crystal  space group  functional  result  experiment
MgZr12Al3  P4/mmm  r2SCAN  bulk modulus B 97 GPa  -
tetragonal AlGa4N5  I-4m2  r2SCAN+rVV10  mean atomic volume 11.1 Å3/atom  -
trigonal Ga8GeMg7S8Se12  P3m1  HSE06+D3  mean atomic volume 21.3 Å3/atom  -
orthorhombic Si3Y2 (1 1 1) surface  Cmcm  r2SCAN  surface energy per unit area 0.94 J/m²  -
tetragonal Tc2V3 (1 1 2) surface  I4/mmm  r2SCAN  surface energy per unit area 3.43 J/m²  -
monoclinic lanthanum oxysulphate  C2/c  r2SCAN  computed minimum direct band gap 5.49 eV  band gap 5.3 eV (monoclinic)
CaMn2O4  Fdd2  r2SCAN+U  net spin moment 0.00 μ_B/atom  -
CsCl-type nickel beryllide  -  r2SCAN  mean energy for a set of vacant lattice sites 1.19 eV  -